Compound, Case, Theory, Vertical displacement of AlF at 16.58 fs [angstrom], Vertical displacement of AlF at 35.56 fs [angstrom], Vertical displacement of AlF at 58.45 fs [angstrom], Vertical displacement of AlF at 84.6 fs [angstrom], Vertical displacement of AlF at 120.56 fs [angstrom], Vertical displacement of AlF at 166.33 fs [angstrom]
clean Al(110) surface after addition of 2.2 F/nm², "recoil ejection of AlF from the surface, single trajectory, recoil energy 2.483 eV, whole AlF group kicked along the outward surface normal, 7 Al–Al bonds to the surface, group's Al atom 1.67 Å below the topmost atom, 0.90 nm² cell, 0 K", r2SCAN molecular dynamics, 0.52, 1.04, 1.55, 2.02, 2.51, 3.00